First-principles data

| Compound | System | Method | Remark | Decadic logarithm of the uptake rate ratio r(W(110))/r(SiO$_{2}$) at 250 °C |
|---|---|---|---|---|
| pair of bare W(110) and, as its reference, amorphous SiO$_{2}$ with 4.1 OH/nm² | initial uptake of TaCl5 after the inhibitor (dimethylamino)trimethylsilane (100 Pa; a full layer wherever it stays), at 10 Pa precursor | transition-state theory on rev-vdW-DF2//r2SCAN+rVV10 (no better than guessing on published processes) | this method missed its lab check on sticking probabilities; first steps on ideal surfaces, not a film's selectivity; one patch of a glass that a learned potential made; the slab has a lower form; this approach missed its lab check on selectivity; uptake on W(110) is rough | 12.5 |